GeF4 on clean Cu(111) (coverage 1.14 per nm², reacted: split into GeF3 (on Cu) and F (on Cu), 1 Ge-F bond opened) was studied in r²SCAN+rVV10 (remark: this method missed its lab check; other products may be lower), where its ΔE_ads, reactive, from the gas phase (exothermic < 0) equals -1.39 eV. Substitutional Si on the Sb site at the (111) intrinsic stacking fault in cubic GaSb (gallium antimonide) (space group F-43m) (q = -1) was studied in DFT (r2SCAN) (remark: not checked against measurements), where its dopant segregation energy at the site closest to the fault plane, taken from the side of the polar fault with the lower dopant energy, negative values meaning segregation is favored equals 0.066 eV and its minimum segregation energy over sites near the planar fault, for the side of the polar fault on which the defect has the lower energy, negative if bound to the fault equals 0.034 eV. Within HSE06 ΔSCF on r²SCAN geometries, a Ga atom (with a share of the trapped electrons; neighbours O at 1.87, 1.87 and 1.88 Å; nearest metal In at 2.60 Å; 3.42 Å from the defect) at interstitial H (charge -1; as a hydroxyl; nearest metals Zn at 2.3 Å, In at 2.6 Å, Zn at 2.9 Å, In at 2.9 Å and Ga at 2.9 Å) in InGaZnO4 (amorphous, low density, 5.53 g/cm³) (remark: not checked against measurements; a learned potential made the glass; metals trap two of the electrons, and in HSE06 such forms are almost never as stable as charge +1; without the cell's charged background, about 0.2 eV higher per unit of positive charge) is found to have a Ga 2p XPS binding energy shift vs. the mean over Ga atoms in the defect-free film of -0.32 eV. An N atom (in C6H19N3Sn; bonded to H, 2 C and Sn; donating an H bond to O) of reacted Sn(NMe2)4 (split into C6H19N3Sn (with H from the slab, on Si) and C2H6N (on Si)) on Si(100)-(2×1) with every dimer capped by one OH and one H, the OH groups aligned on one side of the row (adsorbed at an areal density of 0.85/nm²) was studied in PBEsol ΔSCF on r²SCAN+rVV10 geometries (remark: its lab check passed, but had no case like this; other products may be lower), where its binding energy Eb of the nitrogen 1s level with respect to the vacuum level of the surface without adsorbates (calibrated to one measured line) equals 404.37 eV. Within HSE06 on r²SCAN+rVV10 geometries, a SrTiO3-based perovskite alloy with 1 La on the Sr sublattice and 1 N on the O sublattice per 8 formula units (lowest-energy configuration found, zero stress, space group P1) (remark: not checked against measurements) is found to have a theoretical band gap of 2.81 eV. An O atom (bonded to 2 Al at 1.81 to 1.85 Å and 1 In at 2.14 Å; 0.7 Å into the amorphous Al2O3 from the interface) in a stack of Al2O3/In-terminated InP(001) was studied in PBEsol ΔSCF on HSE06 geometries (remark: atoms' shifts narrowly missed their lab check; one small model of the interface), where its EB − ⟨EB⟩ for O 1s (average taken inside the amorphous Al2O3) equals -0.42 eV, its initial-state O 1s CLS (vs. a-Al2O3 interior average) equals 0.36 eV and its final-state contribution to the O 1s core-level shift relative to the mean line inside the amorphous Al2O3 equals -0.78 eV. the gas-phase reaction Ge(acnac)2 → Ge(acnac) + acnac (acnac: 4-methylamino-3-penten-2-onato) was studied in ωB97M(2)//PBE0-D3(BJ) (remark: not checked against measurements), where its BDE at 298 K equals 312.8 kJ/mol. Within harmonic transition-state theory on RPBE//rev-vdW-DF2, the reaction C2H2* → 2 CH* on Si/Ti-terminated Ti5Si3(0001) (remark: the program warned about an electronic state; the saddle has no imaginary mode on a rigid slab; its magnetic state may differ from rev-vdW-DF2's; the barrier may be too low, as DFT didn't follow the whole path) is found to have a log10 of the reverse reaction rate per site in s⁻¹ at unit coverages and 300 °C of 0.7. A Zn atom (bonded to 4 O at 1.90 to 2.14 Å) in amorphous In-Ga-Zn oxide (In:Ga:Zn = 1:3:6) (defect-free, quenched sample 4) was studied in r²SCAN with semicore states (remark: such values missed their lab check; a learned potential made the glass), where its nuclear quadrupole coupling constant C_Q of ⁶⁷Zn equals 28.0 MHz. Within ωB97M-V//ωB97X-D3(BJ), the gas-phase dissociation MoCp(allyl)(CO)⁺ → MoCp(CO) + allyl⁺ (remark: not checked against measurements; a ground state's spin is unsure) is found to have a dissociation energy (T = 0 K) of 5.21 eV. Within scalar-relativistic LDA, an isolated neutral Mn–Mn atom pair (head-on approach along the lowest potential curve found, at the stated c.m. energy) (remark: not checked against measurements) is found to have a minimum interatomic separation R_min in a collision at 1 eV of 1.377 Å, a minimum interatomic separation R_min in a collision at 3 eV of 1.322 Å, a minimum interatomic separation R_min in a collision at 10 eV of 1.214 Å, a minimum interatomic separation R_min in a collision at 30 eV of 1.073 Å, a minimum interatomic separation R_min in a collision at 100 eV of 0.878 Å and a minimum interatomic separation R_min in a collision at 300 eV of 0.689 Å. wurtzite AlN with Mg on 4.17% of the cation sites and Si on 4.17% of the cation sites (stress-free, one quasi-random Al44Mg2Si2N48 cell, single domain) was studied in hybrid DFT (HSE06) (remark: not checked against measurements), where its elastic stiffness C11 equals 399 GPa, its elastic stiffness C12 equals 139 GPa, its elastic stiffness C13 equals 109 GPa, its elastic stiffness C33 equals 374 GPa and its elastic stiffness C44 equals 121 GPa. Within optB88-vdW//rev-vdW-DF2, the reaction Ru(Me-amd)2(CO)2* + H* → Ru(Me-amd)(CO)2* + HMe-amd* on Ru(10-15) (HMe-amd: N,N'-dimethylacetamidine, Me-amd: N,N'-dimethylacetamidinate) (remark: this method puts whole depositions too far uphill) is found to have a reaction energy with each species adsorbed separately of -1.11 eV. Within ωB97M-V with measured sublimation enthalpies, the reaction IrF6(g) + 3/2 SiHCl3(g) + 3/2 H2(g) → Ir(s) + 3/2 SiF4(g) + 9/2 HCl(g) (remark: this method missed its lab check) is found to have a ΔH_rxn(298 K) of -11.88 eV. Within hybrid DFT (HSE06), iron incorporated on the silicon sublattice (FeSi) in 3C-silicon carbide (space group F-43m) (lowest-energy configuration for each charge state) (remark: the spin is unsure; not checked against measurements) is found to have a defect level E(+1/0) − Ev, hydrostatic strain with ΔV/V₀ = -1.5% of 0.658 eV, a defect level E(+1/0) − Ev, hydrostatic strain with ΔV/V₀ = +1.5% of 0.528 eV, an Ev-referenced +1/0 charge-state transition energy at -2% biaxial strain in the (001) plane, most favourable orientation of 0.567 eV, an Ev-referenced +1/0 charge-state transition energy at +2% biaxial strain in the (001) plane, most favourable orientation of 0.209 eV and a thermodynamic transition level (+1/0) relative to the valence band maximum, uniaxial stress along [110] giving +1% strain, energetically preferred orientation of 0.494 eV. O vacancy with 2 added H atoms near the amorphous HfO2/amorphous In3GaZn2O8 interface (at a depth of 0.5 Å in amorphous In3GaZn2O8 from interface 2) was studied in hybrid DFT (HSE06) (remark: one site in one model), where its net spin moment of the cell at charge 0 equals 0.00 Bohr magnetons.